Relaxed structures from a DFT study of an ordered monolayer of the silanetriol C12H28O3Si (O-H* + R-Si(OH)3 → O-Si(OH)2R* + H2O, R = dodecyl) on hydroxylated monoclinic HfO2(-111), with 2.3 terminal OH and 2.3 bridging OH per nm²

They can include metastable forms, forms that only their symmetry keeps from distorting, and reference structures, such as a clean host or a free molecule. Many lattices were held, and may come from another functional. Learned potentials proposed many of the starting structures, and made any amorphous part.

A slab (24 C, 56 H, 12 Hf, 30 O and 2 Si atoms), relaxed in rev-vdW-DF2 with the first 15 atoms held:
124
Lattice="6.2653 3.6776 0 -5.6051 3.6776 0 0 0 48" pbc="T T F"
H 0.147 4.444 1
O 0.931 4.414 1.553
H 1.708 5.996 1.786
O -4.044 3.063 2.193
O 4.985 4.115 2.716
O -1.425 4.201 2.89
O 1.743 1.993 3.307
Hf -2.37 2.307 3.262
Hf 3.756 2.563 3.466
Hf 0.655 3.842 3.483
O 2.648 4.372 3.526
Hf 0.508 0.409 3.786
O 0.212 5.793 4.186
O -0.556 2.245 4.377
O -3.368 3.201 4.727
O 3.698 2.774 5.433
O 1.013 3.826 5.799
O 0.204 0.301 5.95
Hf -0.119 5.659 6.296
Hf -0.268 2.289 6.573
O -1.386 4.084 6.597
O -2.24 1.675 6.7
Hf -3.356 3.487 6.749
Hf 2.771 3.784 6.997
O 1.773 1.796 7.342
O 1.619 5.627 7.516
O 4.535 2.944 7.859
O -0.267 2.583 8.626
O -3.035 3.492 8.919
O 2.44 3.698 9.108
Hf 1.457 1.677 9.458
Hf 1.961 5.641 9.762
Hf 4.484 3.191 9.87
O -5.376 3.777 9.893
O 0.029 5.074 9.927
Hf -1.27 3.535 10.146
O -2.205 1.571 10.447
O -2.355 5.325 10.428
O 0.58 2.538 11.218
O 1.995 5.5 11.826
O -2.023 3.246 12.11
O 4.231 3.576 12.111
Si 3.575 5.284 12.259
H -4.829 3.43 12.632
H 5.103 3.639 12.621
H -2.428 4.05 12.595
H 3.216 2.455 12.735
Si 0.935 2.07 12.789
O 0.305 0.533 13.04
O 2.552 1.77 13.057
H 0.855 4.287 13.617
H -0.716 3.558 13.784
C 0.345 3.372 13.986
C 3.655 5.124 14.151
H 3.17 4.161 14.402
H -1.557 1.317 14.461
H -2.817 3.544 14.698
H 1.941 6.325 14.701
C -3.255 2.563 14.962
C 0.517 3.263 15.513
H 1.586 3.208 15.792
H -1.197 4.533 15.817
H 0.331 5.398 15.791
H 0.055 2.33 15.888
C -0.152 4.479 16.176
C -3.149 2.399 16.478
H -2.086 2.343 16.78
H -4.886 3.619 16.821
H -3.373 4.512 16.808
H 2.658 5.119 16.79
C -3.835 3.572 17.168
C -0.168 4.533 17.707
H -1.939 5.768 17.796
H -0.435 6.68 17.779
H -0.65 3.622 18.112
H 0.867 4.529 18.102
C -0.912 5.779 18.209
C -3.819 3.565 18.692
H 0.021 1.113 18.843
H 1.527 2.023 18.829
H -2.775 3.552 19.059
H 1.979 6.316 19.074
C 1.055 1.11 19.24
H 2.827 3.486 19.718
H 4.328 4.408 19.697
C -0.993 5.937 19.729
C 3.846 3.519 20.15
H -1.477 5.046 20.172
H 0.028 5.967 20.156
C 1.004 1.212 20.76
H -0.775 2.433 20.802
H 0.726 3.353 20.785
H 2.034 1.227 21.167
C 0.249 2.456 21.223
H -5.076 3.984 21.18
H -2.805 2.189 21.596
H 1.958 4.946 21.615
C 3.742 3.72 21.664
H 3.256 2.837 22.12
H 4.759 3.759 22.1
C 2.974 4.985 22.056
C 0.165 2.619 22.74
H -1.615 3.846 22.722
H -0.11 4.763 22.707
H -0.318 1.728 23.183
H 1.187 2.648 23.165
C -0.597 3.877 23.156
H -3.674 3.668 23.469
H 1.086 6.437 23.479
C 2.858 5.203 23.566
C -4.172 2.799 23.935
H 2.363 4.329 24.03
H 3.87 5.241 24.012
C -0.697 4.066 24.67
H -2.485 5.32 24.672
H -0.961 6.234 24.662
H -1.189 3.182 25.114
H 0.32 4.088 25.1
C -1.454 5.334 25.065
C -4.301 3.029 25.44
H -4.853 3.957 25.659
H -3.312 3.108 25.917
H 1.428 5.876 25.927
H -1.517 5.449 26.159

A slab (24 C, 56 H, 12 Hf, 30 O and 2 Si atoms), relaxed in rev-vdW-DF2 with the first 15 atoms held:
124
Lattice="6.2653 3.6776 0 -5.6051 3.6776 0 0 0 48" pbc="T T F"
H 0.147 4.444 1
O 0.931 4.414 1.553
H 1.708 5.996 1.786
O -4.044 3.063 2.193
O 4.985 4.115 2.716
O -1.425 4.201 2.89
O 1.743 1.993 3.307
Hf -2.37 2.307 3.262
Hf 3.756 2.563 3.466
Hf 0.655 3.842 3.483
O 2.648 4.372 3.526
Hf 0.508 0.409 3.786
O 0.212 5.793 4.186
O -0.556 2.245 4.377
O -3.368 3.201 4.727
O 3.706 2.783 5.436
O 1.016 3.842 5.797
O 0.198 0.294 5.951
Hf -0.116 5.66 6.296
Hf -0.27 2.292 6.574
O -1.388 4.086 6.573
O -2.239 1.674 6.715
Hf -3.353 3.495 6.746
Hf 2.763 3.781 7.001
O 1.768 1.798 7.31
O 1.625 5.632 7.535
O 4.523 2.925 7.875
O -0.231 2.629 8.611
O -3.045 3.573 8.903
O 2.382 3.643 9.099
Hf 1.48 1.687 9.45
Hf 1.983 5.632 9.73
Hf 4.477 3.218 9.853
O -5.375 3.773 9.898
O 0.037 5.048 9.966
O -2.218 1.564 10.123
Hf -1.284 3.487 10.142
O -2.345 5.33 10.504
O 0.561 2.5 11.243
O 1.958 5.592 11.856
O -1.995 3.122 12.216
O 4.092 3.923 12.305
H -4.952 3.324 12.541
H -2.394 3.99 12.611
H 3.138 2.387 12.721
H 5.041 3.906 12.699
Si 3.354 5.415 12.658
Si 0.897 1.973 12.776
O 0.265 0.442 13.036
O 2.534 1.67 13.046
H -0.465 3.777 13.809
H 1.256 3.959 13.934
C 0.443 3.226 14.089
C 3.226 5.475 14.545
H 3.495 3.336 14.802
H 2.161 5.527 14.841
H -2.597 2.747 14.901
H 4.983 4.253 14.907
C 3.921 4.27 15.208
H 0.947 0.759 15.581
C 0.381 2.851 15.589
H 2.312 1.857 15.737
H -0.662 2.607 15.852
C 1.27 1.699 16.067
H 0.622 3.757 16.18
C 3.872 4.18 16.733
H -1.344 5.73 16.724
H 0.103 6.728 16.817
H 2.823 4.106 17.079
H -1.985 1.423 17.19
C 4.674 2.961 17.203
C 1.24 1.524 17.587
H -3.998 3.071 17.597
H -2.536 4.051 17.681
H 0.191 1.436 17.931
H 1.636 2.436 18.073
C -3.574 3.982 18.062
H -0.521 4.295 18.63
H 0.946 5.271 18.7
C -0.881 6.43 18.715
H 3.695 2.67 19.114
C -0.078 5.189 19.112
H 5.162 3.646 19.198
H -1.726 2.632 19.626
C -3.542 3.808 19.582
H 3.063 5.349 19.571
C -2.756 2.574 20.03
H -4.578 3.745 19.967
H -3.107 4.713 20.048
H 0.342 2.828 20.542
H 1.818 3.79 20.603
C 0.001 4.966 20.622
C 0.794 3.72 21.018
H -1.024 4.893 21.035
H 0.451 5.856 21.1
C -2.693 2.391 21.547
H 3.899 3.931 21.507
H -0.884 1.205 21.552
H -2.241 3.289 22.009
C 4.357 4.825 21.97
H 2.545 6.011 21.953
H 1.194 1.364 22.467
H 2.68 2.311 22.509
C 0.874 3.505 22.53
C 1.658 2.255 22.931
H -0.151 3.441 22.944
H 1.331 4.394 23.004
H -0.862 6.159 23.405
H 0.63 7.092 23.427
C 4.444 4.619 23.484
C 5.224 3.361 23.871
H 3.423 4.565 23.908
H -1.351 1.826 23.953
C 1.746 2.052 24.445
H -3.571 3.565 24.436
H -2.058 4.495 24.465
C -3.092 4.469 24.845
H 0.724 2.014 24.863
H 2.221 2.94 24.902
C 5.337 3.144 25.379
H 0.296 5.903 25.613
H 4.343 3.052 25.845
H -0.411 0.308 25.867
H -3.041 4.354 25.939

A slab (24 C, 56 H, 12 Hf, 30 O and 2 Si atoms), relaxed in rev-vdW-DF2 with the first 15 atoms held:
124
Lattice="6.2653 3.6776 0 -5.6051 3.6776 0 0 0 48" pbc="T T F"
H 0.147 4.444 1
O 0.931 4.414 1.553
H 1.708 5.996 1.786
O -4.044 3.063 2.193
O 4.985 4.115 2.716
O -1.425 4.201 2.89
O 1.743 1.993 3.307
Hf -2.37 2.307 3.262
Hf 3.756 2.563 3.466
Hf 0.655 3.842 3.483
O 2.648 4.372 3.526
Hf 0.508 0.409 3.786
O 0.212 5.793 4.186
O -0.556 2.245 4.377
O -3.368 3.201 4.727
O 3.702 2.776 5.436
O 1.016 3.841 5.8
O 0.198 0.292 5.949
Hf -0.118 5.66 6.3
Hf -0.271 2.291 6.569
O -1.389 4.087 6.58
O -2.242 1.677 6.71
Hf -3.355 3.496 6.746
Hf 2.77 3.775 7.007
O 1.755 1.795 7.32
O 1.633 5.628 7.539
O 4.529 2.935 7.871
O -0.238 2.621 8.607
O -3.063 3.615 8.914
O 2.375 3.612 9.1
Hf 1.448 1.694 9.469
Hf 1.965 5.61 9.723
Hf 4.484 3.215 9.874
O -0.012 5.05 9.891
O -2.214 1.569 10.026
O -5.362 3.756 9.964
Hf -1.313 3.484 10.123
O -2.395 5.35 10.629
O 0.4 2.577 11.222
O 2.017 5.113 11.745
O 4.43 3.849 12.12
H 2.878 2.105 12.183
O -2.161 3.007 12.176
Si 3.412 5.128 12.54
H 5.303 3.96 12.617
H -2.568 3.767 12.657
Si 0.777 2.516 12.829
O 2.374 2.127 13.057
H -0.745 4.363 13.357
O 0.063 1.132 13.506
H 0.889 4.803 13.647
C 0.175 3.992 13.834
H 0.706 0.592 14.004
C 3.327 5.102 14.41
H -3.113 3.573 14.679
H 2.823 4.17 14.721
H 1.602 6.358 14.654
H -1.901 1.346 14.775
C -3.619 2.646 15.022
C -0.08 3.86 15.348
H -1.799 5.176 15.42
H -0.266 6.012 15.534
H -0.682 2.961 15.575
H 0.879 3.718 15.885
C -0.799 5.109 15.89
C -3.675 2.694 16.546
H 0.195 0.299 16.573
H 1.731 1.164 16.599
H 2.077 5.471 16.929
H -2.647 2.66 16.956
C -4.394 3.956 17.014
H 2.907 2.784 17.425
H 4.428 3.67 17.439
C -0.94 5.195 17.414
H -1.465 4.3 17.798
C 3.923 2.782 17.866
H 0.064 5.173 17.881
H -0.678 1.656 18.487
H 0.829 2.569 18.485
C -4.509 4.102 18.526
C 0.336 1.685 18.932
H 1.254 6.889 18.948
H -3.497 4.116 18.976
C 3.814 2.946 19.385
H 2.032 4.179 19.374
H 3.538 5.095 19.365
H 3.322 2.056 19.82
H 4.829 2.969 19.826
C 3.051 4.206 19.809
C 0.224 1.868 20.442
H -1.563 3.085 20.41
H -0.064 4.011 20.394
C -0.546 3.123 20.845
H -0.261 0.978 20.885
H 1.24 1.902 20.881
H -3.605 2.858 21.286
C 2.947 4.39 21.325
H 1.16 5.612 21.299
C 2.177 5.648 21.736
H 2.464 3.501 21.772
H 3.964 4.426 21.76
H -2.432 4.535 22.328
H -0.93 5.457 22.311
C -0.648 3.313 22.358
H -1.131 2.424 22.809
H 0.371 3.349 22.79
C -1.415 4.571 22.763
H -4.472 4.313 23.177
C 2.066 5.848 23.249
H 0.29 7.077 23.185
C -4.966 3.437 23.635
H -3.185 2.206 23.691
H 1.576 4.968 23.705
H 2.301 2.339 24.284
H 3.825 3.253 24.278
C -1.516 4.762 24.276
C 3.332 2.351 24.677
H -2.006 3.877 24.721
H -0.498 4.786 24.706
C -5.086 3.648 25.144
H -0.036 0.894 25.378
H -4.094 3.728 25.616
H 0.651 6.488 25.625
H 3.27 2.46 25.771

A slab (12 C, 30 H, 12 Hf, 28 O and 1 Si atoms), relaxed in rev-vdW-DF2 with the first 15 atoms held:
83
Lattice="6.2653 3.6776 0 -5.6051 3.6776 0 0 0 48" pbc="T T F"
H 0.147 4.444 1
O 0.931 4.414 1.553
H 1.708 5.996 1.786
O -4.044 3.063 2.193
O 4.985 4.115 2.716
O -1.425 4.201 2.89
O 1.743 1.993 3.307
Hf -2.37 2.307 3.262
Hf 3.756 2.563 3.466
Hf 0.655 3.842 3.483
O 2.648 4.372 3.526
Hf 0.508 0.409 3.786
O 0.212 5.793 4.186
O -0.556 2.245 4.377
O -3.368 3.201 4.727
O 3.715 2.794 5.431
O 1.019 3.851 5.796
O 0.196 0.295 5.955
Hf -0.108 5.661 6.287
O -1.393 4.088 6.527
Hf -0.275 2.3 6.59
O -2.235 1.673 6.744
Hf -3.349 3.507 6.749
Hf 2.759 3.781 6.988
O 1.766 1.804 7.304
O 1.632 5.641 7.545
O 4.502 2.871 7.873
O -0.232 2.712 8.605
O -2.993 3.584 8.916
O 2.39 3.673 9.069
Hf 1.484 1.721 9.45
O -5.377 3.793 9.697
Hf 2.031 5.658 9.699
Hf 4.506 3.235 9.822
O 0.106 5.104 10.149
Hf -1.279 3.552 10.197
O -2.243 1.519 10.256
O -2.347 5.397 10.545
O 0.497 2.468 11.122
O 2.182 6.215 11.854
H -3.145 2.766 12.197
H -4.768 3.161 12.213
O -1.595 3.175 12.302
O -0.585 0.565 12.622
Si -0.277 2.239 12.551
H 2.613 2.028 12.985
H 5.229 3.913 13.422
H 0.947 3.841 13.837
C 2.178 2.06 14.002
C 0.803 2.752 13.975
H -0.64 5.7 14.012
H -3.533 4.681 14.316
H 3.243 3.833 14.607
H 0.285 2.635 14.945
C 3.15 2.777 14.94
C -1.067 5.82 15.03
H 1.754 6.084 14.976
H -1.157 4.786 15.412
H 5.516 4.001 15.601
C -0.119 6.618 15.93
H -2.169 2.731 16.012
H 2.712 2.832 15.957
C 1.31 6.079 15.992
H 1.29 5.019 16.308
H -4.06 4.265 16.636
C -4.065 3.2 16.944
C -2.626 2.69 17.022
H 5.063 2.973 16.954
H 0.143 2.986 17.115
H 3.636 5.299 17.311
H -1.76 4.548 17.714
H -4.511 3.183 17.958
C -1.766 3.481 18.008
C -0.327 2.978 18.118
H 2.466 3.324 18.189
H -0.329 1.919 18.443
H 0.527 4.86 18.749
H -2.241 3.447 19.009
C 0.532 3.804 19.078
C 1.972 3.302 19.176
H 2.007 2.26 19.536
H 2.574 3.917 19.864
H 0.066 3.796 20.081

A slab (12 C, 30 H, 12 Hf, 28 O and 1 Si atoms), relaxed in rev-vdW-DF2 with the first 15 atoms held:
83
Lattice="6.2653 3.6776 0 -5.6051 3.6776 0 0 0 48" pbc="T T F"
H 0.147 4.444 1
O 0.931 4.414 1.553
H 1.708 5.996 1.786
O -4.044 3.063 2.193
O 4.985 4.115 2.716
O -1.425 4.201 2.89
O 1.743 1.993 3.307
Hf -2.37 2.307 3.262
Hf 3.756 2.563 3.466
Hf 0.655 3.842 3.483
O 2.648 4.372 3.526
Hf 0.508 0.409 3.786
O 0.212 5.793 4.186
O -0.556 2.245 4.377
O -3.368 3.201 4.727
O 3.719 2.801 5.433
O 1.023 3.854 5.798
O 0.195 0.295 5.957
Hf -0.111 5.664 6.294
O -1.396 4.089 6.509
Hf -0.273 2.305 6.587
Hf -3.347 3.512 6.744
O -2.231 1.674 6.752
Hf 2.769 3.774 6.994
O 1.762 1.809 7.298
O 1.639 5.636 7.537
O 4.493 2.85 7.894
O -0.22 2.748 8.599
O -2.989 3.616 8.902
O 2.383 3.664 9.085
Hf 1.483 1.725 9.443
O -5.381 3.789 9.625
Hf 2.017 5.662 9.661
Hf 4.505 3.25 9.865
O -2.249 1.559 10.167
Hf -1.288 3.561 10.181
O 0.107 5.098 10.166
O -2.358 5.394 10.571
O 0.423 2.371 11.135
O 2.154 6.145 11.828
H -3.177 2.737 12.186
O 5.304 3.983 12.193
H 1.419 6.707 12.166
O -1.671 3.071 12.307
Si -0.478 1.959 12.44
H 2.386 1.829 12.89
H 4.89 3.545 12.966
H 2.121 3.346 13.747
C 2.005 2.247 13.839
H -0.869 5.442 13.922
C 0.509 1.91 14.031
H 0.427 0.89 14.452
H 0.058 2.581 14.782
H 4.401 3.232 14.914
C -1.272 5.799 14.893
C 2.864 1.714 14.986
H -2.803 4.286 14.987
H 1.469 5.489 14.964
H -2.443 1.712 16.031
H 2.451 2.05 15.956
H -0.45 4.131 15.987
C -0.407 5.235 16.022
C 1.051 5.693 15.971
H 1.091 6.792 16.105
H 1.932 3.935 16.871
C 1.933 5.03 17.029
H -0.846 5.519 16.998
C 3.374 5.544 17.034
H -0.128 1.621 17.115
H -2.895 2.962 17.197
H 4.263 3.784 17.922
H 1.487 5.19 18.03
C -0.577 1.722 18.123
C 4.251 4.878 18.094
H 2.224 1.443 18.188
H -0.584 2.807 18.345
H -5.283 3.597 18.902
C 0.31 1 19.14
H 3.791 5.022 19.091
C 1.742 1.534 19.176
H 1.762 2.601 19.454
H -3.242 4.663 19.902
H -0.145 1.085 20.144

A slab (12 C, 30 H, 12 Hf, 28 O and 1 Si atoms), relaxed in rev-vdW-DF2 with the first 15 atoms held:
83
Lattice="6.2653 3.6776 0 -5.6051 3.6776 0 0 0 48" pbc="T T F"
H 0.147 4.444 1
O 0.931 4.414 1.553
H 1.708 5.996 1.786
O -4.044 3.063 2.193
O 4.985 4.115 2.716
O -1.425 4.201 2.89
O 1.743 1.993 3.307
Hf -2.37 2.307 3.262
Hf 3.756 2.563 3.466
Hf 0.655 3.842 3.483
O 2.648 4.372 3.526
Hf 0.508 0.409 3.786
O 0.212 5.793 4.186
O -0.556 2.245 4.377
O -3.368 3.201 4.727
O 3.697 2.766 5.434
O 1.011 3.826 5.801
O 0.207 0.3 5.95
Hf -0.119 5.658 6.298
Hf -0.272 2.286 6.574
O -1.388 4.087 6.601
O -2.248 1.675 6.684
Hf -3.357 3.49 6.752
Hf 2.772 3.783 6.995
O 1.768 1.796 7.359
O 1.621 5.626 7.522
O 4.543 2.959 7.862
O -0.306 2.554 8.612
O -3.038 3.495 8.925
O 2.449 3.692 9.099
Hf 1.446 1.69 9.48
Hf 1.955 5.64 9.749
Hf 4.483 3.186 9.876
O -5.364 3.782 9.943
O 0.001 5.088 9.855
Hf -1.277 3.536 10.143
O -2.196 1.568 10.464
O -2.375 5.336 10.523
O 0.515 2.715 11.091
H 1.041 3.434 11.528
O 1.979 5.118 11.751
O 4.431 3.637 12.108
O -2.047 3.14 12.17
Si 3.559 5.159 12.251
H 4.439 3.04 12.877
H -2.27 3.769 12.88
H 1.949 2.645 13.644
C 3.483 5.141 14.16
H 1.349 4.925 14.419
H -2.763 2.51 14.525
H 4.419 4.697 14.548
H 0.463 0.565 14.683
C 2.141 2.944 14.694
C 2.273 4.466 14.817
H 3.089 2.456 15.008
H 0.061 2.95 15.267
C 1 2.461 15.595
C 0.768 0.954 15.675
H -0.294 6.145 15.764
H -3.891 4.116 15.931
H 2.289 4.698 15.899
H -1.205 1.212 16.527
H 1.189 2.84 16.619
C -0.298 0.612 16.724
H -1.668 4.288 16.8
C -0.007 6.489 16.778
H 0.887 5.897 17.046
H 3.549 3.016 17.462
H 0.061 0.938 17.719
H -3.079 2.443 17.744
C -1.412 4.65 17.816
C -1.134 6.153 17.755
H -0.479 4.122 18.093
H -3.448 4.803 18.536
C -2.808 2.747 18.773
H 4.732 2.844 18.766
C -2.522 4.25 18.786
H -1.877 2.199 19.011
H 1.41 6.529 19.521
H 2.155 4.92 19.683
C 2.353 6.003 19.741
H -2.246 4.564 19.811
H -3.637 2.56 20.782

A slab (4 H, 12 Hf and 26 O atoms), relaxed in rev-vdW-DF2 with the first 15 atoms held:
42
Lattice="6.2653 3.6776 0 -5.6051 3.6776 0 0 0 48" pbc="T T F"
H 0.147 4.444 1
O 0.931 4.414 1.553
H 1.708 5.996 1.786
O -4.044 3.063 2.193
O 4.985 4.115 2.716
O -1.425 4.201 2.89
O 1.743 1.993 3.307
Hf -2.37 2.307 3.262
Hf 3.756 2.563 3.466
Hf 0.655 3.842 3.483
O 2.648 4.372 3.526
Hf 0.508 0.409 3.786
O 0.212 5.793 4.186
O -0.556 2.245 4.377
O -3.368 3.201 4.727
O 3.713 2.8 5.436
O 1.026 3.854 5.805
O 0.196 0.299 5.959
Hf -0.102 5.658 6.281
O -1.395 4.088 6.498
Hf -0.286 2.308 6.594
O -2.238 1.671 6.745
Hf -3.356 3.514 6.748
Hf 2.754 3.787 7.007
O 1.742 1.817 7.331
O 1.631 5.645 7.569
O 4.502 2.842 7.867
O -0.257 2.737 8.628
O -2.96 3.595 8.842
O 2.398 3.679 9.1
Hf 1.479 1.737 9.458
O -5.35 3.798 9.714
Hf 2.083 5.699 9.75
Hf 4.546 3.176 9.802
O -2.133 1.447 10.207
Hf -1.363 3.463 10.226
O 0.159 5.098 10.282
O -2.339 5.389 10.554
O 0.367 2.502 11.188
O -3.29 3.047 11.461
H 0.88 3.105 11.758
H -3.745 3.806 11.875
